Within harmonic transition-state theory on rev-vdW-DF2, the bond scission of adsorbed CH3OH that gives CH3O* and H* on platinum (111) (remark: this method missed its lab check on barriers) is found to have a log₁₀ of the forward rate constant kf (s⁻¹) at 200 °C of 5.3, a log₁₀ of the forward rate constant kf (s⁻¹) at 300 °C of 6.4, a log₁₀ of the forward rate constant kf (s⁻¹) at 400 °C of 7.3, a log10 kb (s⁻¹ per site, unit coverages) at 300 °C of 10.3 and a common logarithm of the reaction probability per molecule striking the surface from the gas at 300 °C of -4.9.
The reaction Zr-O + H2O → Zr-OH + H-O of one molecule with one Zr-O bond in a-ZrSiO4 (bond selected as typical, Zr–O distance 2.12 Å, first shell of 7 O for the attacked Zr and 3 Zr for the leaving O, Zr–O–Zr angles involving the bond 109°, 132°) was studied in PBE0-D3(BJ) on r2SCAN+rVV10 geometries (remark: barely checked against measurements; a learned potential made the glass; other bonds change too; probably about 0.2 eV too low, to judge by coupled cluster on molecules; the search is unsure in glasses with a metal; includes the molecule's move from another atom, where it may react more easily; the attacked bond doesn't fully break), where its activation energy Ea from the lowest-energy pre-reaction state at the bond equals 2.46 eV.